Calculated properties

monoclinic HfO2 (space group P21/c), Al on Hf's site next to Ta on Hf's site, charge +1, spin 1/2, about C1 symmetry, nucleus: Hf with 7 O at 2.03 to 2.31 Å, 2.31 Å from the atom with the most spin by DD-PBE0 on HSE06 geometries (remark: a lower, rearranged state exists; the isotropic part lacks core polarization) → isotropic hyperfine coupling constant of ¹⁷⁷Hf -13.8 MHz, ¹⁷⁷Hf anisotropic hyperfine parameter b (A∥ = a + 2b) -0.75 MHz